First-principles data

## MnP-type ferrous sulfide
r2SCAN+rVV10 results
ρ: 5.05 g/cm3
energy relative to the most stable decomposition products: 29 meV per atom
E_coh per atom: 4.50 eV/atom
experiment: FeS (NiAs type, P63/mmc): cohesive energy = 4.14 eV per atom; FeS (phase not stated): density = 4.82 g/cm³

## SrYSnSb3 (Cmcm)
r²SCAN results
ρ: 5.52 g/cm3
energy relative to the most stable decomposition products: 112 meV per atom
E_coh per atom: 3.57 eV/atom
density of states at the Fermi level: 0.11 per eV per atom

## Li2CdSiTe4 (I-4)
r2SCAN+rVV10 results
ρ: 4.53 g/cm3
E_coh per atom: 3.03 eV/atom

## MgAl2Se4 (R-3m)
r2SCAN+rVV10 results
ρ: 3.90 g/cm3
energy relative to the most stable decomposition products: 23 meV per atom
E_coh per atom: 4.00 eV/atom